Computed values

With PET-OMAD-S (machine-learned potential), we obtain for SnCsSbBr6 (space group P312) (remark: without LO-TO splitting) a highest-frequency Γ mode without LO–TO splitting of 170 1/cm.